| Formula | Symmetry | Case | Method | Remark | Result |
|---|---|---|---|---|---|
| CoNPdSr$_{2}$ | No. 123 | potassium substitutional on strontium, substituted fraction x = 1/12 | SevenNet-l3i5 (machine-learned potential) | - | substitution energy 1.3 eV |
| Ta2VRu5 | Pbam | - | DFT (PBEsol) | without LO-TO splitting | highest phonon wavenumber at q = 0 (without LO–TO splitting) 268 cm-1 |
| H$_{6}$CdI$_{2}$C$_{2}$N$_{2}$O$_{2}$ | No. 2 | neutral iodine vacancy, 30 atoms/cell | HSE06+D3 | - | average outward movement of the atoms coordinating the defect site -0.104 Å; maximum atomic displacement in the host lattice 0.846 Å |
| Al$_{4}$O$_{7}$Sr | No. 15 | hafnium substitutional on strontium, substituted fraction x = 1/4 | DFT (PBEsol) | doubtful: the moment doesn't fit the electron count, so bands are partly filled on this k-mesh | net magnetic moment of the simulation cell (spin only) 0.888 μ_B; largest single-site spin moment (m$_{max}$) 0.336 μ_B |
| SrIn2P2 | R-3m | - | HSE06 hybrid DFT | - | calculated bandgap 0.9 eV |
| zincblende BePo(110) | - | 12.3-Å-thick slab | DFT (PBEsol) | - | ionization energy 4.7 eV |
| Li$_{3}$NbO$_{4}$ | No. 31 | - | PBEsol+DMFT | - | maximum long-time d-shell magnetic moment in the paramagnetic phase 0.000 μ_B; largest unscreened (instantaneous) d-shell local moment 1.401 μ_B |
| NbPd6Cu | P4/mmm | neutral Cu-on-Pd antisite (next to 4 Cu and 8 Pd), 32-atom cell, from the pure elements | OFR2 | doubtful: it includes the strain energy of another functional's geometry | defect formation energy 0.1 eV |